We ran HSE06 hybrid DFT on a neutral Pd self-interstitial in YPt2Pd [#123] (32-atom supercell, elemental reference states) (remark: doubtful: it includes the strain energy of another functional's geometry) and found that its formation enthalpy is 2.0 eV.
When a neutral Ge-on-Si antisite defect (site 1 of 3) in GeSi3C [#166] (40-atom supercell, elemental reference states) is calculated with MS0 (remark: doubtful: it includes the strain energy of another functional's geometry), the formation enthalpy is 0.2 eV.